[HSE06 hybrid DFT] Co3Ga2Ge2 in Immm, (100) surface, 3.9 Å film: computed bandgap = 0.0 eV
[HSE06 hybrid DFT] TaPt2(001) surface in #63, 11.8 Å thick film: computed bandgap = 0.0 eV
[HISS] YCuIn in P-62m: computed bandgap = 0.0 eV
[r2SCAN meta-GGA] Fe2CoPd8 in #12: computed bandgap = 0.0 eV